Calculated properties

formula & symmetry & system & method & remark & result \\
\hline
TaZnBi & I4/mmm, No. 139 & - & PBEsol & - & volume per atom 20.3 Å³ per atom \\
RaCd$_{2}$Bi$_{2}$ & P$\bar{3}$m1, No. 164 & - & HSE06 & - & N(E) within ~0.2 eV of E$_{F}$ 0.049 states/eV per atom \\
TaFePtPd & I-4m2 & +2% biaxial strain in the (001) plane & HSE06 & - & net magnetization 0.54 μB/atom \\
LaGa$_{6}$Zn & P4/mmm, No. 123 & - & HSE06 & without LO-TO splitting & highest optical phonon frequency at Γ 251 cm-1 \\
SrGeSe$_{2}$ & Cm, No. 8 & - & HSE06 & - & calculated smallest direct gap 1.863 eV \\
Ag$_{2}$TiSTe$_{2}$ & Cmc2$_{1}$, No. 36 & - & PBEsol & doubtful: a reported test of magnetic order or of stability may not show what is said of it & volume per atom 22.5 Å³ per atom \\
AgCuSc$_{2}$S$_{4}$ & I$\bar{4}$2m, No. 121 & - & PET-OMAD-S (machine-learned potential) & - & volume per atom 21.6 Å³ per atom \\
ordered HfPtZn$_{0.5}$Hg$_{0.5}$ & C2/m, No. 12 & biaxially strained by +1.6% in the (001) plane, cell otherwise fixed & HSE06 & - & N(E) within ~0.2 eV of E$_{F}$ 0.249 states/eV per atom; elastic strain energy 10.24 meV per atom; mean biaxial stress (tension positive) 5.437 GPa \\